MnCoFe2Pd6Ni6 [I4mm] by r2SCAN → electronic density of states near the Fermi level (within about 0.4 eV) 0.723 states/eV per atom, spin polarization near E$_F$ -56.52 %, largest atomic spin magnetic moment 3.859 μ_B, E$_{mix}$ (ref. MnFePd$_3$Ni$_3$ and CoFePd$_3$Ni$_3$, both P4mm) -11.13 meV atom⁻¹
monoclinic RhPd$_4$ [C2/m, #12] by r²SCAN+rVV10 (remark: doubtful: a missing or small moment may come from starting with too little spin, or none) → electronic density of states near the Fermi level (within about 0.4 eV) 1.625 states/eV per atom
tetragonal NbRh [P4/mmm, #123], Ta substituting for Rh, 1 in every 16 substituted by OFR2 → electronic density of states near the Fermi level (within about 0.4 eV) 0.803 states/eV per atom
tetragonal YZrCo$_2$ [P4/mmm, #123], Hf substituting for Zr, 1 in every 8 substituted by r²SCAN+rVV10 → electronic density of states near the Fermi level (within about 0.4 eV) 0.466 states/eV per atom, spin polarization near E$_F$ 36.70 %, cell spin magnetic moment 10.88 μ_B, largest atomic spin magnetic moment 1.323 μ_B